Calculated properties

HSE06 (relaxed in HSE06) run on (O2)_i in amorphous In–Ga–Zn–O (In:Ga:Zn = 3:1:1), site next to a void, relaxing at q = 0 to triplet O2 with no O–metal bonds (remark: a learned potential made the glass; not checked against measurements, and a related check on crystals missed; one site in one model) finished: defect correlation energy U_eff = 0.04 eV
r2SCAN + T-matrix and Boltzmann transport run on 4H-SiC (P63mc, #186), point defect Ca(C), 4H polytype, hexagonal (h) C site, charge -1, 1 unpaired electron, Ca relaxed off the site, no free-carrier scattering, 1e20 defects/cm³ (remark: this method missed its lab check on dopants that give free carriers; the defect's scattering is probably a little low; leaves out scattering by the defect's spin or reorientation; rough, as an atom is too loosely held to be harmonic; its structure depends on the supercell's size) finished: ⟨τph-def⁻¹⟩ at 2 THz = 200 ns⁻¹, ⟨τph-def⁻¹⟩ at 3 THz = 4.0 ns⁻¹, ⟨τph-def⁻¹⟩ at 4 THz = 22 ns⁻¹, ⟨τph-def⁻¹⟩ at 6 THz = 190 ns⁻¹, ⟨τph-def⁻¹⟩ at 8 THz = 200 ns⁻¹, ⟨τph-def⁻¹⟩ at 12 THz = 160 ns⁻¹
r2SCAN+rVV10 run on amorphous SiO2 with 4.1 OH per nm², reaction O-[C5H15N2Si]* + MoO2Cl2 → O-MoOCl2(O[C5H15N2Si])* at a full inhibitor layer of tris(dimethylamino)(methyl)silane (bound by SiMe(NMe2)3 + H* → SiC5H15N2* + C2H7N; 1.4 per nm²), 1.45 nm² cell (remark: not checked against measurements; one patch of a glass that a learned potential made; other bonds change too; the slab has a lower form) finished: reaction energy with the products still adsorbed, referenced to the separated reactants = -0.97 eV
r2SCAN+rVV10 run on B_Al–Sc_Al complex at a (11-20)-oriented 180° domain wall in wurtzite-phase AlN, armchair-type inversion boundary, defect complex of charge 0 at fractional coordinates (0.333, 0.667, 0) and (-0.333, 0.333, -0.5) of the nonpolar parent phase, one per 107 Å² of wall (remark: not checked against measurements) finished: E_bind (defect–wall, positive when attractive) = 0.093 eV, unsigned energy difference of the defect between the two domains = 0.096 eV
rev-vdW-DF2 run on an adatom of Cl on free-standing monolayer antimonene (buckled honeycomb) (remark: such values missed their lab check) finished: ε(0/+1) − Ev = -0.11 eV, Ec − ε(0/+1) = 1.33 eV, (+1/0) charge transition level relative to the vacuum level = -5.07 eV, ε(-1/0) − Ev = 0.47 eV, Ec − ε(-1/0) = 0.75 eV, (0/-1) charge transition level relative to the vacuum level = -4.49 eV
r2SCAN+rVV10 run on Ru(0001)-(2×2)-O (0.25 ML, hcp sites), reaction Hf(NMe2)4 → C8H23HfN4* + H* (by C-H scission, on the surface's metal atoms; Hf(NMe2)4 = tetrakis(dimethylamido)hafnium), 1.01 nm² periodic slab model (remark: this method missed its lab check on barriers; crowded by its periodic images) finished: barrier height measured from the adsorbed state = 0.69 eV, transition-state energy referenced to the reactants at infinite separation = -2.54 eV
DFT-r2SCAN run on amorphous InGaZnO4 with a low mass density of 5.53 g cm⁻³, O atom (bonded to 2 In, 1 Ga and 1 Zn; 3.29 Å from the defect) at interstitial H (charge -1; as a hydroxyl; nearest metals Ga at 2.2 Å, Zn at 2.4 Å, In at 2.7 Å, Ga at 2.8 Å and Zn at 2.9 Å) (remark: such values missed their lab check; a learned potential made the glass; metals trap two of the electrons, and in HSE06 such forms are almost never as stable as charge +1; includes a lasting rearrangement of the glass) finished: ¹⁷O quadrupolar coupling constant C_Q = -0.83 MHz, asymmetry parameter η of the electric field gradient tensor = 0.87
ωB97M-V//r2SCAN+rVV10 run on hydroxylated m-ZrO2(-111) slab carrying 4.5 bridging OH per nm², tetrakis(dimethylamido)zirconium adsorbed on a full inhibitor layer of bis(dimethylamino)dimethylsilane (bound by SiMe2(NMe2)2 + H* → SiC4H12N* + C2H7N; 2.3 per nm²), less one molecule per cell,, 1.33 nm² periodic slab model (remark: not checked against measurements) finished: non-dissociative adsorption energy (negative if bound) = -2.36 eV
PBEsol on r2SCAN+rVV10 geometries run on MFM capacitor at 0 V (ferroelectric: Pca21 ZrO2 (111), both electrodes: N-terminated VN (111)), 6 cation layers, rock-salt VN strained to match the film, abrupt interfaces, single domain, polarization referenced to cubic fluorite (remark: not checked against measurements; the electrode is strained by up to 6.5%; an electrode reconstructed) finished: E⊥ in the film (normal to the film plane, negative if opposing P) = 2.2 MV/cm
ωB97M-V//ωB97X-D3(BJ) run on NSi2H6 → SiH3NSiH2 + H (gas phase), parent molecule: disilylaminyl radical (remark: not checked against measurements) finished: bond dissociation energy at 0 K = 1.72 eV
RPBE//r2SCAN+rVV10 run on beta-Si3N4 (0001) surface, 6.0 NH2/nm² + 6.0 NH/nm², reaction N-Hf(NMe2)3* + NH3 + NH3 → N-Hf(NH2)(NMe2)2* + HNMe2 + NH3 (co-reactant's ligand exchange; following N-H* + Hf(NMe2)4 → N-Hf(NMe2)3* + HNMe2; the grafted Hf is bonded to one NH and one NH2 of the surface), 1.50 nm² simulation cell (remark: r2SCAN+rVV10 missed its lab check on barriers) finished: ΔE‡ (from the adsorbed state) = 1.22 eV, apparent barrier referenced to separated reactants = 0.87 eV, barrier for the back reaction of the adsorbed products = 0.60 eV, overall activation energy, largest rise from any state to a later one, with desorption included = 1.22 eV
RPBE//rev-vdW-DF2 run on O2* cracking to 2 atomic O* on a CoAl(110) slab with an Al/Co mixed termination (remark: it probably has a faster way to split) finished: activation barrier relative to the adsorbed reactant = 0.04 eV, transition-state energy referenced to the vapour-phase reactant = -1.37 eV
RPBE//rev-vdW-DF2 run on elementary step COH* → CO* + H* on the N-terminated (10-11) surface of ε-phase TaN finished: activation barrier relative to the adsorbed reactant = 0.55 eV
DFT-PBEsol run on 2×1-reconstructed (100) face of silicon with each row consisting of identically oriented OH–Si–Si–H dimers, band of the scissor of CH2 bonded to C and N (mixed with the antisymmetric deformation of CH3 bonded to C; antisymmetric deformation of CH3 bonded to N; 2 modes per cell) at the reacting site after the step O-H* + Hf(NEtMe)4 → O-Hf(NEtMe)3* + HNEtMe, slab model with a cell area of 1.2 nm² (remark: not checked against measurements; the product may have lower forms; rough, from few k-points) finished: infrared band strength per cell, summed over the two in-plane axes = 7.1 km/mol
DFT-r2SCAN run on amorphous indium-gallium oxide (3:1 In:Ga), In atom (with a share of the trapped electrons; neighbours O at 2.07, 2.22, 2.23 and 2.34 Å; H at 1.70 Å; nearest metal Ga at 2.88 Å; 1.7 Å from the defect) at an O vacancy holding one H (charge -1; as H on metal; the missing O was bonded to 4 In; nearest metals Ga at 1.6 Å, In at 2.2 Å, In at 2.3 Å, In at 2.6 Å and In at 3.7 Å) (remark: a learned potential made the glass; it may ionize in a larger cell; metals trap two of the electrons, and in HSE06 such forms are almost never as stable as charge +1) finished: defect-induced increase in the s-electron population of the atom's sphere = 0.08
scalar-relativistic r2SCAN run on isolated system of one neutral iron atom and one neutral rubidium atom, lowest electronic state located, positive if the negative end points away from Rb finished: electric dipole moment at an internuclear distance of 0.6 Å = -2.48 D, electric dipole moment at an internuclear distance of 0.7 Å = -3.32 D, electric dipole moment at an internuclear distance of 0.8 Å = 2.04 D, electric dipole moment at an internuclear distance of 0.9 Å = 0.46 D, electric dipole moment at an internuclear distance of 1 Å = -0.22 D, electric dipole moment at an internuclear distance of 1.1 Å = -0.58 D
r2SCAN ΔSCF on HSE06 geometries run on SiO2 on the polar faces of 4H-SiC, added Si atom (bonded to 4 Si at 2.15 to 2.16 Å; 6.4 Å into the 4H-SiC from the interface at the Si face (0001) of 4H-SiC) at Si on C's site (charge 0; 6.4 Å into the 4H-SiC from the interface at the Si face (0001) of 4H-SiC) in a stack (remark: atoms' shifts narrowly missed their lab check; one small model of the interface; the frozen core made Si's shifts 12% too large in test molecules) finished: Si 2p core-level shift relative to the mean binding energy inside defect-free 4H-SiC = -3.15 eV
HSE06 on r2SCAN+rVV10 geometries run on the 180° domain wall on (10-10) in wurtzite Al0.667Gd0.333N, the zigzag inversion boundary IDB*, one random arrangement of 216 sites (remark: not checked against measurements; the walls aren't all flat) finished: γDW = 95 mJ/m², average domain wall migration barrier per unit area for a one-step advance of a flat wall = 371 mJ/m²
DFT-r2SCAN run on amorphous In-Ga-Zn oxide (In:Ga:Zn = 5:1:6), 90 O atoms, defect-free, quenched sample 4 (remark: such values missed their lab check; a learned potential made the glass) finished: site-averaged absolute value of C_Q for ¹⁷O (all O sites) = 3.05 MHz, mean abs(C_Q) of ¹⁷O (23 sites, O–metal CN = 3) = 4.44 MHz, mean abs(C_Q) of ¹⁷O (65 sites, O–metal CN = 4) = 2.61 MHz
scalar-relativistic r2SCAN run on isolated system of one neutral hydrogen atom and one neutral silver atom, Ag → H (at rest), vs. E_lab, classical scattering on the repulsive part of V(r), lowest state found (remark: not checked against measurements) finished: nuclear stopping cross section at 10801 eV = 203 eV Å², nuclear stopping cross section at 32404 eV = 304 eV Å², nuclear stopping cross section at 108012 eV = 372 eV Å², nuclear stopping cross section at 324036 eV = 357 eV Å²
ωB97M-V//ωB97X-D3(BJ) run on gaseous BeBr, name: beryllium monobromide finished: contribution of beryllium 2s atomic orbitals to the molecular orbital holding the excess electron in the relaxed anion = 75 %, contribution of bromine 4p atomic orbitals to the molecular orbital holding the excess electron in the relaxed anion = 10 %, weight of the relaxed anion's excess-electron orbital outside the span of the occupied free-atom shells = 13 %, RMS orbital radius of the additional electron in the relaxed negative ion = 2.1 Å
rev-vdW-DF2//r2SCAN+rVV10 run on 2,2,6,6-tetramethyl-3,5-heptanedione (enol) adsorbed on hydroxylated monoclinic HfO2(-111), with 2.3 terminal OH and 2.3 bridging OH per nm², coverage 0.57 per nm², reacted: split into C11H19O2 (on Hf) and H (on O), 1 O-H bond opened (remark: not checked against measurements; other products may be lower) finished: adsorption energy of the reacted state relative to the gas-phase molecule (negative if exothermic) = -1.63 eV
DFT-r2SCAN run on wurtzite GaN, point defect N(i), charge -1, Cs symmetry, local vibrational mode: the 3rd highest of 5 finished: harmonic vibrational frequency = 863 cm-1, harmonic vibrational frequency with the defect's ¹⁴N replaced by ¹⁵N = 838 cm-1
DFT (LDA) run on 5-layer stack of MoS2 in AbA CaC BcB AbA BaB stacking, registry given bottom first, anions in caps (remark: not checked against measurements) finished: average electrostatic potential at the atoms of layer 2 relative to those of layer 1 (layers numbered from the bottom) = 96.1 mV, average electrostatic potential at the atoms of layer 3 relative to those of layer 2 (layers numbered from the bottom) = 82.8 mV, average electrostatic potential at the atoms of layer 4 relative to those of layer 3 (layers numbered from the bottom) = 80.6 mV, average electrostatic potential at the atoms of layer 5 relative to those of layer 4 (layers numbered from the bottom) = -13.6 mV